| Compound | Case | Theory | Remark | Segregation energy from the film's middle (negative if favorable) [eV per Hf] |
|---|---|---|---|---|
| slab model of the monoclinic ZrO$_{2}$ (001) surface (P21/c, free-standing, 6 cation layers) | bare 2×1 supercell of 54 Å² with 1 Hf substituting for Zr, dopants in cation layer 2 from the surface | r²SCAN+rVV10 | this method missed its lab check | -0.026 |